With r²SCAN with HSE06 band edges, we obtain for Ti3Au deposited on diamond(100) (remark: this method failed its lab check) a ΦBn of 3.93 eV and a ΦBp of 1.37 eV. Calculations on the a-La0.6Ga0.4O1.5/4H-SiC insulator-semiconductor interface with r²SCAN with hybrid band edges (remark: a learned potential made the glass; this method failed a lab check: barrier for electrons) yield an electron barrier height of 0.295 eV. Calculations on monolayer WSSe (Se side down) on V(110) with r²SCAN+rVV10 with HSE06 band edges (remark: this method failed a lab check: a barrier's change between two contacts, against spectra) yield a ΦBn of 0.98 eV and a ΦBp of 0.95 eV. Calculations on ZrW2 on AlN(0001) with r²SCAN with HSE06 band edges (remark: this method failed its lab check) yield a ΦBn of 3.11 eV and a ΦBp of 2.50 eV. Calculations on orthorhombic GeAsSe(001) with an orthorhombic Zr3AlN(021) overlayer with r²SCAN+rVV10 with HSE06 band edges (remark: this method failed a lab check: a barrier's change between two metals on one substrate) yield a ΦBn of 1.21 eV and a ΦBp of 1.07 eV. With r²SCAN+rVV10 with HSE06 band edges, we obtain for tetragonal Ba2ZrO4(001) with an orthorhombic AuSn4(010) overlayer (remark: this method failed a lab check: a barrier's change between two metals on one substrate) a ΦBn of 1.75 eV and a ΦBp of 2.86 eV. Calculations on trigonal BaMg2As2(0001) with a cubic Ti2C(111) overlayer with r²SCAN+rVV10 with HSE06 band edges (remark: this method failed a lab check: a barrier's change between two metals on one substrate) yield a ΦBn of 0.20 eV and a ΦBp of 1.37 eV. Calculations on tetragonal BaTe3(100) with a hexagonal ZrTe(11-20) overlayer with r²SCAN+rVV10 with HSE06 band edges (remark: this method failed a lab check: a barrier's change between two metals on one substrate) yield a ΦBn of 0.45 eV and a ΦBp of 0.93 eV.